Simulation summary

## orthorhombic La2O2(CO3) in Cmcm, element: O
r²SCAN, with a core hole results
mean O 1s binding energy with a core hole: 528.85 eV
range of the O 1s binding energies over the sites: 2.62 eV

## monoclinic ZrO(SO4) in C2/c, element: O
r²SCAN, with a core hole results
mean O 1s binding energy with a core hole: 530.11 eV
range of the O 1s binding energies over the sites: 3.41 eV

## SmTaO4 in P2/c
r²SCAN, with a core hole results
mean O 1s binding energy with a core hole: 527.87 eV
range of the O 1s binding energies over the sites: 0.36 eV